First-principles data

r2SCAN on HSE06 geometries gives a pair made of substitutional gallium and substitutional gallium (Ga(Si)–Ga(Si)) in diamond cubic Si (charge -1, spin 1/2, about D3d symmetry, nucleus: Si with 4 Si at 2.34 to 2.36 Å, 3.88 Å from the atom with the most spin, mean of 12 alike) a net spin on the atom (in its Voronoi cell) of 0.001 electrons.